C3H3N3Cl4 [#5]; r2SCAN+D4; formation enthalpy -0.02 eV/atom
sodium plutonium oxide Na4PuO5 [#87]; r2SCAN; maximum magnetic moment on an individual atom 1.98 μ_B; magnetisation μ0M 0.18 T; energy by which FM order is favored over the best competing order 4 meV per magnetic atom